Computed values

crystal & case & method & remark & E$_{seg}$ at the most stable site vs. the same site type in bulk RuAl (negative if bound) [eV] \\
\hline
fluorine incorporated interstitially at a Σ = 5 symmetric tilt boundary ((210) boundary plane, [001] rotation axis) in RuAl with the CsCl structure & boundary loaded with 0.84 solute atoms per nm² & r²SCAN & not checked against measurements & -1.75 \\